First-principles data

HSE06 on r2SCAN geometries gives a Zn atom (bonded to 5 O at 1.96 to 2.31 Å) in amorphous InGaZnO4 (defect-free, quenched sample 1) (remark: such values missed their lab check; a learned potential made the glass) a quadrupole coupling C_Q of ⁶⁷Zn of -23.5 MHz.